At the transition-state theory on rev-vdW-DF2//r²SCAN+rVV10 (no better than guessing on published processes) level, the initial uptake of tricarbonyl(cycloheptatriene)molybdenum after the inhibitor 3-hexyne (100 Pa; a full layer wherever it stays) on clean (110) surface of molybdenum in comparison with amorphous SiO₂ bearing 4.1 OH per square nanometer (partial pressure of the precursor: 10 Pa) (remark: this method missed its lab check on sticking probabilities; first steps on ideal surfaces, not a film's selectivity; one patch of a glass that a learned potential made; the limits are for a further step that takes 1 s or no time; the slab has a lower form; this approach missed its lab check on selectivity; uptake on Mo(110) is rough; uptake on SiO2 may be too low) shows a lower limit of log10 of the uptake rate on Mo(110) over that on SiO2 (150 °C) of -24.0, a lower limit of log10 of the uptake rate on Mo(110) over that on SiO2 (250 °C) of -20.0, a lower limit of log10 of the uptake rate on Mo(110) over that on SiO2 (350 °C) of -17.2, a upper limit of log10 of the uptake rate on Mo(110) over that on SiO2 (150 °C) of -22.2, a upper limit of log10 of the uptake rate on Mo(110) over that on SiO2 (250 °C) of -16.1 and a upper limit of log10 of the uptake rate on Mo(110) over that on SiO2 (350 °C) of -11.9.
At the RPBE level, interstitial O at the asymmetric 53° grain boundary (12 -10 -2 3)/(-4 -6 10 13) in hcp Ru (site ranked 135 of 161 by stability with a machine-learned interatomic potential (1 = most stable), 0.77 solute atoms/nm²) (remark: not checked against measurements; may depend on the cell's size) shows a segregation energy from its most stable site in bulk Ru (negative if bound) of -0.10 eV.
According to rev-vdW-DF2, the reaction Ru(dmbd)* → Ru* + dmbd* on Al-terminated RuAl(100) (dmbd: 2,3-dimethylbutadiene) (remark: this method puts whole depositions too far uphill) has a reaction energy (each species adsorbed separately) of 0.71 eV.
At the B3LYP-D4/C-PCM with no outer waters level, aqueous [Ta(HPO4)(OH)3(H2O)2] (distorted octahedral, singlet, ligand bound by 1 phosphoryl O, protonated at phosphoryl O; ligand, in any protonation state: phosphate) shows a O-H bond length of the most positive H of 0.971 Å, a zero-point energy of 303.7 kJ/mol and a coordination number of Ta of 6.